Calculations on BaZrAsPO8 (space group Cm, monoclinic) with r2SCAN yield an average volume per atom of 15.5 Å^3/atom.